formula; symmetry; system; theory; remark; result; measured
random fcc Al0.917Ag0.083 alloy sheared on (111) by half of 1/6[11-2]; -; no solute redistribution; r2SCAN; not checked against measurements; γ-surface energy 198 mJ/m²; -
PSG with a 1:8 P:Si atomic ratio (modeled as Si32P4O74); -; reaction Si-O + HF → Si-F + H-O of one molecule with one Si-O bond, for cleavage of one 1.62 Å bond selected for a low transition-state energy, where the attacked Si has 4 O neighbors and the departing O has 2 Si neighbors, with an Si–O–Si angle of 132°; transition-state theory on r2SCAN+rVV10; "not checked against measurements; the glass is a bond-switching model; no tunnelling or back reaction"; "decadic logarithm of the kinetic prefactor in s⁻¹ with the zero-point vibrational term at 25 °C 13.5; log10 of the first-order rate constant in s⁻¹ at 400 °C for a molecule adjacent to the bond 4.6; common logarithm of the rate per bond in s⁻¹ at sorption equilibrium with 1 bar of gas at 400 °C 2.3; decadic logarithm of the kinetic prefactor in s⁻¹ with the zero-point vibrational term at 400 °C 12.7; log10 of the first-order rate constant in s⁻¹ at 900 °C for a molecule adjacent to the bond 7.8; common logarithm of the rate per bond in s⁻¹ at sorption equilibrium with 1 bar of gas at 900 °C 3.7"; -
second reaction intermediate of Ge-O bond breaking in the wet etching of SiGe by aqueous HF2⁻ (cluster model GeH2(SiH3)-OH); -; "3 further explicit waters, etchant at 1 mol/L, associative path; at this point: adduct"; ωB97M-V/SMD//B3LYP-D4; -; "Ge-O WBO (bond to leaving group) 0.22; intrinsic atomic orbital (IAO) charge on the Ge center 0.69 e; IAO atomic charge on the departing O atom -0.78 e; Wiberg bond index (WBI) for the new Ge-F bond 0.47"; -
one Ca adatom on free-standing graphene containing a V3 triple vacancy; -; -; RPBE on r2SCAN+rVV10 geometries; the same calculation in r2SCAN+rVV10 missed its lab check; "binding energy at the most stable site, relative to the free atom (positive = bound) 3.79 eV; penetration transition-state energy vs. free atom -1.50 eV; energy at the most stable site relative to an adatom on the pristine sheet -3.43 eV; energy of the penetration transition state referenced to the adatom on the pristine sheet -1.15 eV"; -
an O vacancy in a stack of amorphous Al2O3 between W(110) electrodes; -; 1.4 Å from the electrode's outer plane at interface 1, at a site bonded to 1 Al + 3 W, 8.8×10¹³ per cm²; PBEsol; "one site in one model; not checked against measurements"; "E^f at EF of the metal electrode, vs. O2 molecules 4.46 eV; scavenging energy for moving this site's O to an interstitial site inside the electrode (negative = favourable) 4.54 eV"; -
amorphous indium gallium oxide with an atomic In:Ga ratio of 1:5; -; Ga atom (bonded to 5 O at 1.84 to 2.10 Å), quenched sample no. 1, free of defects; LAK on r2SCAN geometries; "such values missed their lab check; a learned potential made the glass"; quadrupole interaction constant C_Q of the ⁷¹Ga nucleus -17.1 MHz; -
near-interface O vacancy with 2 incorporated H atoms in an amorphous Al2O3/bixbyite In2O3(001) stack; -; site in bixbyite In2O3, depth 2.4 Å, origin at interface 1; r2SCAN; "one site in one model; the passivant doesn't stay bonded at the defect; a nearby site is lower; a lower state of another sort isn't counted; its depth differs with its charge; the same calculation in HSE06 missed its lab check"; ε(+4/+2) relative to the valence band maximum of bixbyite In2O3 1.24 eV; -
hydroxylated monoclinic HfO2(-111) surface (2.3 terminal OH/nm², 2.3 bridging OH/nm²); -; "C atom (bonded to 3 H and N; one of 2 alike) of intact adsorbed SiMe3(NMe2), coverage 0.76 × 10¹⁴ cm⁻²"; r2SCAN ΔSCF on r2SCAN+rVV10 geometries; its lab check passed, but had no case like this; EB(C 1s) (adsorbate-free surface E_vac = 0, calibrated to one experimental line) 290.48 eV; -
Σ29 (520)[001] symmetric tilt grain boundary in bcc W; -; -; r2SCAN; -; maximum interstitial hole radius (hole center to nearest nucleus) 2.19 Å; -
the gas-phase ion-pair formation e⁻ + InF3(NCMe) → InF3⁻ + MeCN⁺ + e⁻; -; NCMe: acetonitrile; ωB97M-V//ωB97X-D3(BJ); not checked against measurements; 0 K thermochemical threshold energy 10.52 eV; -
dinickel silicide; Pnma; (1 0 2) facet, outer planes as cut: Si/Si/Si/Ni at depths of 0.0/0.1/0.2/0.4 Å, axes: 5.0 × 3.7 × 7.0 Å; rev-vdW-DF2; not checked against measurements; WF 4.86 eV; Ni2Si (Pnma): work function 4.94 eV
amorphous In-Ga-Zn oxide (In:Ga:Zn = 1:2:1); -; "H atom (neighbours Ga at 1.71 Å (which has 3 O); nearest O at 2.25 and 2.35 Å) with the most spin in its sphere at interstitial H (charge 0; as H on metal; nearest metals Ga at 1.7 Å, Ga at 2.7 Å, In at 2.9 Å, Ga at 3.0 Å and Ga at 3.1 Å)"; LAK on r2SCAN geometries; "a learned potential made the glass; this form is never the stable one in HSE06"; Ns↑ − Ns↓ in the atom's PAW sphere 0.245 electrons; -
polar orthorhombic (Pca21) ZrO2 with Ca on 3.12% of the cation sites and compensating vacancies on 1.56% of the O sites; -; biaxially strained (+3%) (111) film, single Zr31CaO63 SQS, coherent polarization reversal by exchange of the polar and nonpolar spacer layers; PBEsol; not checked against measurements; "switching barrier Eb 15.5 meV per formula unit; total energy change on polarization reversal with the dopant configuration frozen 9.2 meV per formula unit; spontaneous polarization Ps (half the switched charge along c) 39.8 μC/cm2"; -
InGaZnO4 (R3m) with W on 11.1% of the Zn sites (1.4×10²¹ cm⁻³); -; crystal with Ga and Zn in separate layers, periodic array of neutral dopants, at the undoped r2SCAN lattice, site symmetry m, no spin-orbit coupling; TASK on r2SCAN geometries; not checked against measurements; "spin magnetic moment per dopant atom 2.11 μB; W magnetic moment 1.64 μB; magnetic moment μNN on the neighbors of W 0.02 μB"; -
pair of neutral Tc and Cs atoms in vacuum; -; putative electronic ground state; scalar-relativistic r2SCAN; -; "excitation energy from the lowest to the next electron configuration found at 1.5 Å 0.04 eV; excitation energy from the lowest to the next electron configuration found at 1.6 Å 0.04 eV; excitation energy from the lowest to the next electron configuration found at 1.8 Å 0.30 eV; excitation energy from the lowest to the next electron configuration found at 2 Å 0.45 eV; excitation energy from the lowest to the next electron configuration found at 2.2 Å 0.01 eV; excitation energy from the lowest to the next electron configuration found at 2.4 Å 0.12 eV"; -
bond scission of adsorbed MoOCl4 that gives MoCl4* and O* on molybdenum (110); -; -; optB88-vdW//rev-vdW-DF2; this method puts whole depositions too far uphill; surface reaction energy ΔE, each adsorbate in its own cell -1.22 eV; -
wurtzite AlN; P63mc; P on N's site, charge +3, spin 1/2, about C1 symmetry, nucleus: P with 1 N at 1.78 Å and 4 Al at 2.22 to 2.51 Å, part of the defect and with the most spin; PBEsol on HSE06 geometries; a lower, rearranged state exists; Voronoi spin population of the atom 0.458 electrons; -
reaction SrBr⁺(g) → Sr(g) + Br⁺(g); -; -; ωB97M-V//ωB97X-D3(BJ); not checked against measurements; ΔE of dissociation at 0 K 9.66 eV; -
amorphous phase of In-Ga-Zn-O with 4:1:1 cation stoichiometry; -; "Zn atom (bonded to 5 O; 3.68 Å from the defect) at interstitial H (charge +1; as a hydroxyl; nearest metals Ga at 2.4 Å, In at 2.6 Å, In at 2.6 Å, In at 2.9 Å and Ga at 3.2 Å)"; LAK on r2SCAN geometries; "such values missed their lab check; a learned potential made the glass"; electric quadrupole interaction constant C_Q(⁶⁷Zn) -27.3 MHz; -
the gas-phase dissociative ionization e⁻ + BCl2(OMe) → BCl(OMe) + Cl⁺ + 2 e⁻; -; -; CCSD(T)//ωB97X-D3(BJ); not checked against measurements; 0 K thermochemical threshold energy 18.03 eV; -
single Ta atom on freestanding pristine monolayer TiS2 in the 1T phase; -; -; r2SCAN+rVV10; "this method missed its lab check; a lower state that displaces an atom of the sheet isn't counted"; "binding energy at the most stable site, relative to the free atom (positive = bound) 7.53 eV; most favorable site energy measured from bulk tantalum 0.78 eV"; -
H-covered Si(001)-2×1 with unrebonded SB steps; -; "reaction SnCl4(g) + H* → SnCl3* + HCl(g) (exchange with a surface group; the two bonds swap partners) at a surface Si atom at a step's edge, 4.73 nm² cell"; transition-state theory on HSE06-D3(BJ)//r2SCAN+rVV10 with a ωB97M-V cluster correction; not checked against measurements; "decadic logarithm of the rate per available site in 1/s, from the gas phase over the barrier, at 1 Torr and 400 °C -9.2; decadic logarithm of the rate per available site in 1/s, from the gas phase over the barrier, at 1 Torr and 600 °C -6.5; decadic logarithm of the rate per available site in 1/s, from the gas phase over the barrier, at 1 Torr and 800 °C -4.8; decadic logarithm of the rate per available site in 1/s, from the gas phase over the barrier, at 1 Torr and 1000 °C -3.6; log10 of the rate coefficient in s⁻¹ for crossing the barrier out of the adsorbed state at 400 °C -1.3; log10 of the rate coefficient in s⁻¹ for crossing the barrier out of the adsorbed state at 600 °C 2.1"; -
ligand-exchange intermediate for MoOF4(g) + Al(CH3)2Cl(g) → MoOClF3(g) + Al(CH3)2F(g); -; singlet, both breaking and forming bonds present; ωB97X-D3(BJ); -; "entropy difference ΔS vs. free reactants (298 K, 1 bar) -176.6 J/(mol K); Hirshfeld fragment charge (first reactant) -0.02 e"; -
gas-phase reaction InMe2(NH2) → InMe(NH2) + Me; -; -; ωB97M(2)//PBE0-D3(BJ); not checked against measurements; enthalpy of bond dissociation at 298 K 272.6 kJ/mol; -
COH* → CO* + H* on Al/Ni-terminated NiAl(110); -; -; rev-vdW-DF2; -; "transition-state O–H bond length for the bond being broken 1.35 Å; TS imaginary mode frequency with a frozen slab (absolute value) 1452 cm⁻¹; net QTAIM charge on the adsorbate in the transition state -1.65 e; ZPE difference between transition state and initial state -0.18 eV"; -
gallium arsenide; -; substitutional Re on the Ga site (Re_Ga), neutral charge state, defect density 1×10²⁰ cm⁻³; r2SCAN + T-matrix and Boltzmann transport; this method missed its lab check; "lattice contribution to thermal conductivity at room temperature including boundary scattering with Lb = 20 nm 6.22 W m-1 K-1; lattice contribution to thermal conductivity at room temperature including boundary scattering with Lb = 100 nm 12.8 W m-1 K-1; lattice contribution to thermal conductivity at room temperature including boundary scattering with Lb = 1000 nm 21.9 W m-1 K-1"; -
amorphous indium zinc oxide with an atomic In:Zn ratio of 1:3; -; "O atom (bonded to 2 In and 2 Zn; 3.07 Å from the defect) at an O vacancy (charge +2; the missing O was bonded to 2 In and 2 Zn; nearest metals In at 2.1 Å, Zn at 2.6 Å, Zn at 2.6 Å, In at 2.7 Å and Zn at 3.2 Å)"; r2SCAN; "not checked against measurements; a learned potential made the glass; includes a lasting rearrangement of the glass; without the cell's charged background, about 0.2 eV higher per unit of positive charge; with the core hole its sign may differ"; "initial-state O 1s binding energy relative to the average for oxygen in the defect-free film 0.56 eV; change in the atom's initial-state O 1s binding energy on introducing the defect 0.26 eV"; -
tetragonal lead titanate; -; substitutional Co on the Ti site (Co_Ti); r2SCAN; -; "unpaired electron number in the q = 0 state 5; unpaired electron number in the q = -1 state 4; unpaired electron number in the q = -2 state 3; local magnetic moment on the Co atom in charge state 0, within its PAW sphere 3.11 μB; local magnetic moment on the Co atom in charge state -1, within its PAW sphere 2.94 μB; local magnetic moment on the Co atom in charge state -2, within its PAW sphere 2.64 μB"; -
the gas-phase ion-pair formation e⁻ + MoBr3 → MoBr2⁺ + Br⁻ + e⁻; -; -; CCSD(T)//ωB97X-D3(BJ); not checked against measurements; 0 K thermochemical threshold energy 8.44 eV; -
copper; Fm-3m; substitutional Al-Ti pair (both on Cu sites), supercell of 108 sites, pair distance 2.72 Å, ideal sites 2.53 Å apart, 4 shared host neighbours; r2SCAN; this method missed its lab check on indium's pairs in Cu and Ag; binding energy of the complex (positive if association is favoured) -0.126 eV; -
Ru(C6H6) adsorbed on Ru/Si-terminated CsCl-type RuSi(110); -; -; r2SCAN+rVV10//rev-vdW-DF2; the same calculation in rev-vdW-DF2 missed its lab check; ΔEf (vs. Ru(s), CH4(g), H2(g)) 6.44 eV; -
gaseous IrO(OH)2⁻; -; anion of: dihydroxooxoiridium; ωB97M-V//ωB97X-D3(BJ); a ground state's spin is unsure; spin multiplicity of the ground state 1; -